r²SCAN molecular dynamics predicts that the recoil ejection of HfCl2 from the surface of hydroxylated monoclinic HfO2(-111) surface carrying 2.3 terminal and 2.3 bridging OH per nm², modified by Cl substitution of OH at 3.1 per nm² (one trajectory at a recoil energy of 18.42 eV, collective outward-normal kick to HfCl2 including bridging ligands, 5 Hf-O and 3 Cl-Hf surface bonds, Hf 1.83 Å below the highest atom, 1.31 nm² cell, 0 K, departing species defined as the kicked atoms and any ligands hanging on them, excluding any that split off) has a fragment rise at 14.8 fs of 0.55 angstrom, a fragment rise at 29.8 fs of 1.04 angstrom, a fragment rise at 46.3 fs of 1.52 angstrom, a fragment rise at 65.8 fs of 2.02 angstrom, a fragment rise at 88.3 fs of 2.51 angstrom and a fragment rise at 116.8 fs of 3.02 angstrom.
r²SCAN molecular dynamics predicts that the recoil ejection of AlF from the surface of fluorinated α-Al2O3(0001), with 15.3 bridging F per nm², then modified (O replaced by 2 F: 2.2 per nm²) (single-trajectory MD, 13.36 eV recoil of the whole AlF group along the outward surface normal, 4 Al-F bonds to the surface, Al 1.34 Å below the highest atom, 1.37 nm² cell, 0 K, departing fragment including ligands taken along by the kicked atoms and excluding any that broke off) has a fragment rise at 7.25 fs of 0.53 angstrom, a fragment rise at 14.82 fs of 1.03 angstrom, a fragment rise at 23.25 fs of 1.51 angstrom, a fragment rise at 35.69 fs of 2.07 angstrom, a fragment rise at 48.05 fs of 2.52 angstrom and a fragment rise at 61.67 fs of 3.05 angstrom.